First-principles data

Ta2O5 (C2/m, monoclinic), temperature: 300
functional: DFT-r2SCAN
proportion of κL due to wave-like phonon tunnelling at 300 K (Boltzmann equation, r2SCAN): 4 %
four-phonon contribution to the total scattering rate of heat-carrying phonons at 300 K (BTE, r2SCAN): 11 %

α-YSF (P4/nmm, tetragonal)
functional: Boltzmann equation in r²SCAN
proportion of κL due to wave-like phonon tunnelling at 300 K (Boltzmann equation, r2SCAN): 5 %
avg. lattice thermal conductivity (LTC) at 300 K with the r2SCAN meta-GGA: 5.47 W/(m·K)
κL anisotropy (max/min) at 300 K from the r²SCAN phonon BTE: 1.30
300 K lattice thermal conductivity (LTC) in the lowest-κ direction from r2SCAN Boltzmann transport calculations: 4.56 W/(m·K)